First-principles data

Task: estimate the HSE06 result for a neutral vacant phosphorus site (next to 3 Al and 1 In) in triclinic Al₅InP₂Sb₄ in P1, triclinic (36-atom cell).
Answer: theoretical largest E_g near the Fermi energy 0.392 eV and theoretical energy gap between occupied and unoccupied states 0.000 eV

Task: estimate the HSE06 result for a gallium dopant on a germanium site in orthorhombic GeMg₂O₄ in Imma, orthorhombic (1 in 4).
Answer: theoretical largest E_g near the Fermi energy 4.083 eV, theoretical energy gap between occupied and unoccupied states 0.000 eV, total spin moment per cell 1 Bohr magnetons and highest spin magnetic moment among all atomic sites 0.297 Bohr magnetons
Experiment gives GeMg2O4 (spinel, Fd-3m) an optical gap of 5.1 eV (film, spectroscopic ellipsometry).

Task: estimate the r2SCAN result for a neutral vacant sulfur site (site 6 of 6) in trigonal ordered Cd₀.₈₇₅Hg₀.₁₂₅S₀.₇₅Te₀.₂₅ in P3m1, trigonal (48-atom cell).
Answer: theoretical largest E_g near the Fermi energy 0.440 eV and theoretical energy gap between occupied and unoccupied states 0.440 eV

Task: estimate the r2SCAN+rVV10 result for a lead dopant on a sodium site in monoclinic Ag₂Na₂Se₄Th in C2/m, monoclinic (1 in 8).
Answer: theoretical largest E_g near the Fermi energy 1.434 eV and theoretical energy gap between occupied and unoccupied states 0.000 eV

Task: estimate the DD-r2SCANH result for Si substituting for C (site 1 of 2) in NaLaC2O6 in Pmc21 (1 in 8).
Answer: theoretical largest E_g near the Fermi energy 8.546 eV and theoretical energy gap between occupied and unoccupied states 8.546 eV

Q: What does r2SCAN give for triclinic K₂O₂Pb in P-1, triclinic?
A: The theoretical largest E_g near the Fermi energy is 2.216 eV and the theoretical energy gap between occupied and unoccupied states is 2.216 eV.

Task: estimate the optB86b-vdW result for a titanium dopant on a scandium site (site 1 of 2) in tetragonal Al₃GaN₆Sc₂ in P4mm, tetragonal (1 in 8).
Answer: theoretical largest E_g near the Fermi energy 0.358 eV and theoretical energy gap between occupied and unoccupied states 0.000 eV

Task: estimate the revPBE0 result for neutral antisite sulfur on the selenium sublattice (site 1 of 7) in triclinic SSe₇Sn₃Zr in P1, triclinic (24-atom cell) (remark: doubtful).
Answer: theoretical largest E_g near the Fermi energy 1.224 eV and theoretical energy gap between occupied and unoccupied states 1.224 eV

Task: estimate the GW (G₀W₀@r2SCAN) result for a phosphorus dopant on an antimony site in tetragonal Li₃S₄Sb in I-42m, tetragonal (1 in 8).
Answer: theoretical largest E_g near the Fermi energy 4.171 eV and theoretical energy gap between occupied and unoccupied states 4.171 eV

Q: What does GW (G₀W₀@r2SCAN) give for a neutral vacant vanadium site in orthorhombic N₃Sr₃V in Cmcm, orthorhombic (28-atom cell) (remark: doubtful)?
A: The theoretical largest E_g near the Fermi energy is 0.638 eV and the theoretical energy gap between occupied and unoccupied states is 0.638 eV.

Task: estimate the PBEsol+D3 result for neutral antisite arsenic on the magnesium sublattice (site 1 of 3) in orthorhombic As₃CdCsMg₃ in Pmm2, orthorhombic (32-atom cell) (remark: doubtful: the moment doesn't fit the electron count, so bands are partly filled on this k-mesh).
Answer: theoretical largest E_g near the Fermi energy 0.345 eV and theoretical energy gap between occupied and unoccupied states 0.000 eV

Q: What does TPSS give for a nanosheet of CrO₆Pd₂?
A: The theoretical largest E_g near the Fermi energy is 0.501 eV and the theoretical energy gap between occupied and unoccupied states is 0.000 eV.

Q: What does vdW-DF3-opt2 give for rhombohedral ordered Mg₀.₅Zn₀.₅S₀.₇₅Se₀.₂₅ in R3m, rhombohedral?
A: The theoretical largest E_g near the Fermi energy is 1.806 eV and the theoretical energy gap between occupied and unoccupied states is 1.806 eV.

Task: estimate the optB88-vdW result for a neutral vacant arsenic site in tetragonal As₂GaIn₅P₄ in P-4m2, tetragonal (24-atom cell).
Answer: theoretical largest E_g near the Fermi energy 0.286 eV and theoretical energy gap between occupied and unoccupied states 0.000 eV

Q: What does r2SCAN0 give for neutral interstitial strontium in tetragonal Au₂Ba₄O₈Sr in I4/mmm, tetragonal (30-atom cell) (remark: doubtful)?
A: The theoretical largest E_g near the Fermi energy is 1.925 eV.

Q: What does HSE06+D3(BJ) give for a zinc dopant on an arsenic site (site 1 of 4) in anorpiment (As₂S₃) (1 in 16)?
A: The theoretical largest E_g near the Fermi energy is 2.507 eV and the theoretical energy gap between occupied and unoccupied states is 0.000 eV.
Experimentally, undoped As2S3 (amorphous, glass) has a band gap of 2.5 eV.